Calculated properties

We ran DFT (PBEsol) on oxygen-deficient ferroelectric o-phase HfO₂ (Pca2_1), uncompensated, O-site vacancy fraction 3.12% ((111) film at -2% biaxial strain, Hf32O62 cell, uniform polarization reversal with oxygen crossing the cation planes, through Pbcm) (remark: not checked against measurements) and found that its energy barrier for polarization reversal is 132.3 meV per formula unit, its energy of the switched state referenced to the as-built state, dopants staying on the same sites is 0.0 meV per formula unit and its half of the polarisation reversal 2P_s along the c-axis is 64.5 μC cm⁻².
When the formation of MoF₄ and HF from MoF₅ and a free H atom via gas-phase abstraction is calculated with transition-state theory with Eckart tunneling on PW6B95-D3(BJ)//ωB97X-D3(BJ) (remark: not checked against measurements), the log10 of the high-pressure-limit rate constant (cm³ molecule⁻¹ s⁻¹) at 100 °C is -15.4, the log10 of the high-pressure-limit rate constant (cm³ molecule⁻¹ s⁻¹) at 200 °C is -14.5, the log10 of the high-pressure-limit rate constant (cm³ molecule⁻¹ s⁻¹) at 300 °C is -13.8 and the log10 of the high-pressure-limit rate constant (cm³ molecule⁻¹ s⁻¹) at 400 °C is -13.4.
We ran RPBE//r2SCAN+rVV10 on the reaction Si-H* + SiH2(NEt2)2 → Si-SiH2(NEt2)* + HNEt2 (ligand exchange on a hydrogen-ended surface) on Si(100)-(2×1):H, one H per surface dimer atom (1.18 nm² slab cell) (remark: not checked against measurements; the by-product is still bonded) and found that its energy of reaction from isolated reactants to adsorbed products, before any product desorbs is 1.33 eV and its product desorption energy is -1.02 eV.
When the gas-phase dissociation SiMe2(CF3)⁺ → SiMe2⁺ + CF3 is calculated with ωB97M-V//ωB97X-D3(BJ) (remark: not checked against measurements), the energy of dissociation at 0 K is 3.26 eV.